[rev-vdW-DF2//r²SCAN+rVV10] ZrO2(-111) (monoclinic, fluorinated surface, 18.0 F/nm²), reaction Zr(CH3)3* + F* + CH4(g) → Zr(CH3)4* + HF(g) at a top Zr atom (originally bonded to 6 F; already out on the surface, 6.4 Å from its lattice site), on a reconstructed surface, cell area 1.33 nm² (remark: not checked against measurements; the surface has many rebuilt forms, and lower ones may exist; the surface is metastable, as it has a lower form): energy change on ligand uptake = 3.03 eV
[ωB97M-V//r²SCAN+rVV10] ScF3(100) slab at its fivefold-coordinated site, reaction Sc* + N2H4(g) → Sc(N2H4)* at a top Sc atom (originally bonded to 5 F), in-plane supercell area: 1.62 nm2 (remark: not checked against measurements; includes a rearrangement of the surface): energy change on ligand uptake = -2.04 eV
[HSE06-D3(BJ)//r²SCAN+rVV10] clean surface of amorphous Al2O3, reaction AlCl3* + CO(g) → AlCl3(CO)* at a top Al atom (originally bonded to 3 O), in-plane supercell area: 1.11 nm2 (remark: not checked against measurements; a state may be metastable; one patch of a glass that a learned potential made): energy change on ligand uptake = -0.15 eV
[r²SCAN+rVV10] GaN(0001) with 0.75 ML F (relative to top-layer Ga), reaction Ga(NMe2)* + F* + HNMe2(g) → Ga(NMe2)2* + HF(g) at a top Ga atom (originally bonded to 3 N and 3 F), in-plane supercell area: 1.40 nm2 (remark: not checked against measurements; a state may be metastable; the polar slab has an unscreened field): energy change on ligand uptake = 0.36 eV
[HSE06-D3(BJ)//r²SCAN+rVV10] AlN(0001) with 0.75 ML F (relative to top-layer Al), reaction Al(OCH3)* + F* + CH3OH(g) → Al(OCH3)2* + HF(g) at a top Al atom (originally bonded to 3 N and 3 F), in-plane supercell area: 1.33 nm2 (remark: not checked against measurements; a state may be metastable; the polar slab has an unscreened field): energy change on ligand uptake = -0.10 eV
[RPBE//r²SCAN+rVV10] YF3(010), reaction YI2* + F* + SiI4(g) → YI3* + SiFI3(g) at a top Y atom (originally bonded to 8 F), 1.66 nm² cell (remark: not checked against measurements): energy change on ligand uptake = 0.15 eV
[RPBE//r²SCAN+rVV10] (0001) facet of LaF3, reaction La* + PEt3(g) → La(PEt3)* at a top La atom (originally bonded to 9 F), in-plane supercell area: 1.33 nm2 (remark: not checked against measurements): energy change on ligand uptake = 0.10 eV
[r²SCAN+rVV10] a-HfOF2, reaction HfH2* + F* + H2(g) → HfH3* + HF(g) at a top Hf atom (originally bonded to 6 F), in-plane supercell area: 1.39 nm2 (remark: not checked against measurements; one site of one small amorphous model): energy change on ligand uptake = 1.45 eV